NaScGeBr3Cl3 (P1) / r2SCAN (remark: doubtful) / mean electron mass 6.32 m_e
Ca2SnTe3 (P-3m1) / mTASK / mean electron mass 0.35 m_e